formula  symmetry  system  method  remark  result
hexagonal Nb$_{2}$S$_{3}$Se  P-6m2  neutral sulfur monovacancy (site 1 of 3), supercell size: 36 atoms, reference: pure elements  PBE+D3(BJ)  -  E$_{form}$ 2.67 eV
tetragonal La$_{2}$GaAlO$_{6}$  I4/m  -  PBEsol  -  a 5.383 Å; unit cell dimension c 7.712 Å; mass density 6.992 g/cm³; nearest-neighbor distance averaged over all atoms 2.020 Å; shortest interatomic distance 1.893 Å
alpha-Ga$_{2}$O$_{3}$  R-3c  (10-11)-oriented surface, 8.4 Å thin film  MACE-MPA-0+D3(BJ) (machine-learned potential)  -  surface energy γ 1.57 J/m2
wulfenite (PbMoO$_{4}$)  -  (001)-oriented surface, 6.0 Å thin film  PBEsol  -  computed electronic band gap 3.02 eV
orthorhombic SnSiO$_{4}$  Pmn2$_{1}$  (100)-oriented surface, 5.9 Å thin film  PBEsol  -  VBM depth below vacuum 7.54 eV
orthorhombic PdS$_{2}$  Pbca  rhodium dopant on a palladium site, 1 in every 8 substituted  PBE+D3(BJ)  -  ΔE$_{sub}$ -0.13 eV
PdPtTe2  C2/m  (001) surface, 13.6 Å film  PBE  -  mean density of states in a window of roughly ±0.2 eV centred on E$_{F}$ 0.644 states/eV per atom
tetragonal Cd$_{2}$ZnTe$_{3}$  I-4m2  manganese dopant on a zinc site, 1 in every 5 substituted  PBE  doubtful  net spin magnetization integrated over the cell 5 μB
orthorhombic YAl$_{2}$N$_{3}$  Cmc2$_{1}$  (110)-oriented surface, 10.0 Å thin film  MACE-MPA-0 (machine-learned potential)  -  surface energy γ 1.46 J/m2
monoclinic Sn$_{2}$STe  Cm  (010)-oriented surface, 4.3 Å thin film  PET-OMat-S (machine-learned potential)  -  surface energy γ 0.12 J/m2
monoclinic ZrHf$_{3}$O$_{8}$  P2/m  neutral oxygen monovacancy (site 2 of 4), supercell size: 24 atoms, reference: pure elements  PBEsol  doubtful: it includes the strain energy of another functional's geometry  E$_{form}$ 7.00 eV
NaLiS2  C2/m  (010) surface, 4.6 Å film  LDA  doubtful: it includes the strain energy of another functional's geometry  surface energy γ 0.54 J/m2
tetragonal LiBO$_{2}$  I-42d  neutral hydrogen interstitial, 32-atom host supercell  PBEsol  -  net spin magnetization integrated over the cell 1 μB; largest on-site spin moment 0.338 μB
α-SnO  P4/nmm  atomically thin sheet, thickness of 5 layers  PBE+D3(BJ)  -  nearest-neighbor distance averaged over all atoms 2.244 Å; thickness excluding van der Waals radii 21.47 Å; average interlayer spacing 4.780 Å
chalcopyrite CuInSe$_{2}$  -  neutral copper-on-selenium antisite defect, supercell size: 32 atoms, reference: pure elements  PBEsol  -  E$_{form}$ 2.86 eV
Be4PdZn  F-43m  Ni substituting for Zn, 1 in 4  vdW-DF-C09  -  mean density of states in a window of roughly ±0.4 eV centred on E$_{F}$ 0.180 states/eV per atom